Computed values

low-density amorphous InGaZnO₄ (5.24 g/cm³), In atom (bonded to 5 O at 2.06 to 2.29 Å), defect-free, quenched sample 6 by r2SCAN with semicore states (remark: such values missed their lab check, which had only other elements; a learned potential made the glass; the sign means little, as η is near 1) => ¹¹⁵In nuclear quadrupole coupling constant (C_Q) 188 MHz
amorphous In2O3, In atom (bonded to 5 O; 2.71 Å from the defect) at an O vacancy (charge 0; the missing O was bonded to 4 In; nearest metals In at 1.6 Å, In at 2.1 Å, In at 2.1 Å and In at 2.7 Å) by HSE06 on r2SCAN geometries (remark: such values missed their lab check, which had only other elements; a learned potential made the glass; it may ionize in a larger cell) => ¹¹⁵In nuclear quadrupole coupling constant (C_Q) 357 MHz
amorphous In-Ga-Zn-O (In:Ga:Zn = 4:1:1), In atom (bonded to 5 O; 2.75 Å from the defect) at an O vacancy holding one H (charge +1; as H on metal; the missing O was bonded to 4 In; nearest metals In at 2.0 Å, In at 2.1 Å, In at 2.2 Å, In at 2.8 Å and In at 3.7 Å) by r²SCAN (remark: such values missed their lab check, which had only other elements; a learned potential made the glass) => ¹¹⁵In nuclear quadrupole coupling constant (C_Q) -275 MHz, quadrupole asymmetry parameter η 0.46
amorphous In-Ga-Zn-O (In:Ga:Zn = 1:1:2), In atom (bonded to 5 O; 3.11 Å from the defect) at an O vacancy (charge 0; the missing O was bonded to 2 Ga and 1 Zn; nearest metals Ga at 1.4 Å, Ga at 1.4 Å, Zn at 2.1 Å, In at 3.1 Å and Zn at 3.2 Å) by HSE06 on r2SCAN geometries (remark: such values missed their lab check, which had only other elements; a learned potential made the glass) => ¹¹⁵In nuclear quadrupole coupling constant (C_Q) -324 MHz
amorphous In-Ga-Zn oxide (In:Ga:Zn = 1:1:4), In atom (bonded to 6 O; 2.58 Å from the defect) at interstitial H (charge +1; as a hydroxyl; nearest metals Zn at 2.5 Å, Zn at 2.5 Å, In at 2.6 Å, Zn at 2.7 Å and In at 2.7 Å) by HSE06 on r2SCAN geometries (remark: such values missed their lab check, which had only other elements; a learned potential made the glass; includes a lasting rearrangement of the glass) => ¹¹⁵In nuclear quadrupole coupling constant (C_Q) 254 MHz
amorphous In-Ga-Zn-O (In:Ga:Zn = 10:1:1), In atom (bonded to 4 O; 3.06 Å from the defect) at an O vacancy (charge 0; the missing O was bonded to 3 In; nearest metals In at 1.8 Å, In at 2.3 Å, In at 2.3 Å, In at 3.1 Å and In at 3.6 Å) by r²SCAN (remark: such values missed their lab check, which had only other elements; a learned potential made the glass; it may ionize in a larger cell) => ¹¹⁵In nuclear quadrupole coupling constant (C_Q) 185 MHz, quadrupole asymmetry parameter η 0.39
amorphous In-Zn oxide (In:Zn = 1:1), In atom (bonded to 6 O; 3.94 Å from the defect) at an O vacancy (charge 0; the missing O was bonded to 3 In and 1 Zn; nearest metals Zn at 1.9 Å, In at 2.1 Å, In at 2.2 Å, In at 2.7 Å and Zn at 3.3 Å) by LAK on r2SCAN geometries (remark: such values missed their lab check, which had only other elements; a learned potential made the glass; the structure isn't a minimum in HSE06; it may ionize in a larger cell) => ¹¹⁵In nuclear quadrupole coupling constant (C_Q) -172 MHz
amorphous In-Ga-Zn oxide (In:Ga:Zn = 3:1:2), In atom (bonded to 5 O at 2.06 to 2.22 Å), defect-free, quenched sample 6 by HSE06 on r2SCAN geometries (remark: such values missed their lab check, which had only other elements; a learned potential made the glass) => ¹¹⁵In nuclear quadrupole coupling constant (C_Q) -121 MHz
amorphous In-Ga-Zn oxide (In:Ga:Zn = 3:1:1), In atom (bonded to 5 O and 1 H; to 6 O without the defect; 2.03 Å from the defect) at an O vacancy holding two H (charge +2; as one H on metal and a hydroxyl; the missing O was bonded to 3 In and 1 Ga; nearest metals Ga at 1.7 Å, In at 2.3 Å, In at 2.6 Å, In at 2.9 Å and In at 3.3 Å) by r²SCAN (remark: such values missed their lab check, which had only other elements; a learned potential made the glass) => ¹¹⁵In nuclear quadrupole coupling constant (C_Q) 200 MHz, quadrupole asymmetry parameter η 0.89
amorphous In-Ga-Zn-O (In:Ga:Zn = 4:2:3), In atom (bonded to 5 O at 2.12 to 2.16 Å) (the higher in coupling of 2 such), defect-free, quenched sample 6 by r2SCAN with semicore states (remark: such values missed their lab check, which had only other elements; a learned potential made the glass) => ¹¹⁵In nuclear quadrupole coupling constant (C_Q) 287 MHz
amorphous In-Ga mixed oxide with a molar In-to-Ga ratio of 1:1, In atom (bonded to 5 O; to 6 O without the defect; 2.40 Å from the defect) at an O vacancy holding one H (charge +1; as H on metal; the missing O was bonded to 3 In and 1 Ga; nearest metals Ga at 1.8 Å, In at 2.3 Å, In at 2.4 Å, Ga at 3.2 Å and In at 3.3 Å) by HSE06 on r2SCAN geometries (remark: such values missed their lab check, which had only other elements; a learned potential made the glass) => ¹¹⁵In nuclear quadrupole coupling constant (C_Q) -141 MHz
amorphous In-Ga-Zn-O (In:Ga:Zn = 5:1:6), In atom (bonded to 5 O; 2.63 Å from the defect) at interstitial H (charge -1; as a hydroxyl; nearest metals Zn at 2.5 Å, In at 2.6 Å, In at 2.6 Å, Ga at 2.7 Å and Zn at 2.9 Å) by HSE06 on r2SCAN geometries (remark: such values missed their lab check, which had only other elements; a learned potential made the glass; it may ionize in a larger cell; metals trap two of the electrons, and in HSE06 such forms are almost never as stable as charge +1; the sign means little, as η is near 1) => ¹¹⁵In nuclear quadrupole coupling constant (C_Q) 149 MHz
amorphous In-Ga-Zn-O (In:Ga:Zn = 5:1:3), In atom (bonded to 5 O; 3.36 Å from the defect) at interstitial H (charge +1; as a hydroxyl; nearest metals Zn at 2.2 Å, Ga at 2.5 Å, In at 2.7 Å, In at 2.7 Å and In at 2.7 Å) by r²SCAN (remark: such values missed their lab check, which had only other elements; a learned potential made the glass; the structure isn't a minimum in HSE06) => ¹¹⁵In nuclear quadrupole coupling constant (C_Q) -219 MHz, quadrupole asymmetry parameter η 0.89
amorphous In-Ga-Zn-O (In:Ga:Zn = 2:1:3), In atom (bonded to 6 O; to 5 O without the defect; 3.88 Å from the defect) at an O vacancy (charge 0; the missing O was bonded to 1 In, 1 Ga and 2 Zn; nearest metals Ga at 1.7 Å, In at 1.9 Å, Zn at 2.0 Å, Zn at 2.6 Å and Ga at 2.8 Å) by r²SCAN (remark: such values missed their lab check, which had only other elements; a learned potential made the glass; it may ionize in a larger cell) => ¹¹⁵In nuclear quadrupole coupling constant (C_Q) 128 MHz, quadrupole asymmetry parameter η 0.52
amorphous In-Ga oxide (In:Ga = 3:1), In atom (bonded to 5 O and 1 H; to 6 O without the defect; 2.36 Å from the defect) at an O vacancy holding one H (charge -1; as H on metal; the missing O was bonded to 3 In and 1 Ga; nearest metals Ga at 1.3 Å, In at 1.7 Å, In at 2.6 Å, In at 2.6 Å and In at 3.7 Å) by HSE06 on r2SCAN geometries (remark: such values missed their lab check, which had only other elements; a learned potential made the glass; metals trap two of the electrons, and in HSE06 such forms are almost never as stable as charge +1) => ¹¹⁵In nuclear quadrupole coupling constant (C_Q) 176 MHz